Simulation summary

## Ag4ScLa3 in Im-3m, no. 229
optB88-vdW results
electronic density of states at the Fermi level N(EF): 0.908 states/eV per atom